Simulation summary

Crystal; Space group; Method; Result
Li4HP5O15; No. 2; r²SCAN; hydrostatic bulk modulus 45.1 GPa
La2Au5Al3; No. 72; r²SCAN; formation energy -0.77 eV per atom
CoPtF6; No. 148; r2SCAN+U; "field gradient Vzz (Co) 8.88 ×10²¹ V/m²; field gradient's asymmetry (Co) 0.00; quadrupole coupling size (Co) 90.1 MHz; highest NQR line (Co) 19.3 MHz; field gradient Vzz (F) 22.1 ×10²¹ V/m²; field gradient's asymmetry (F) 0.20"
Ag3IF3; C2/m; r²SCAN; "permittivity at 633 nm (ε1) 0.21; permittivity at 633 nm (ε2) 3.9"